rhombohedral Be2Mg3Se2Te3 (space group #160) (under biaxial strain of +2% in the (0001) plane) was studied in HSE06, where its strain perpendicular to the (0001) plane equals -1.140 %. Within r2SCAN, rhombohedral Sc2Au2Cd3 (space group #166) (under biaxial strain of -2.4% in the (0001) plane) is found to have a strain perpendicular to the (0001) plane of 1.999 %. Within r2SCAN, Hg5SSeTe3 (space group R3m) (-1.6% biaxial strain in the (0001) plane) is found to have a strain perpendicular to the (0001) plane of 1.377 %. Within r2SCAN, In4GaP4Bi (space group R3m) (-2% biaxial strain in the (0001) plane) is found to have a strain perpendicular to the (0001) plane of 1.543 %.